First-principles data

| crystal | space group | system | theory | remark | DOS within ~0.4 eV of EF [states/eV per atom] |
|---|---|---|---|---|---|
| Ta4NbV3C8 | Pmm2 | neutral vacant Ta site (site 2 of 3), 32 atoms/cell | SOGGA | - | 0.355 |
| AgIn2 | Fm-3m | neutral Ag vacancy, 24-atom cell | BLYP | doubtful | 0.376 |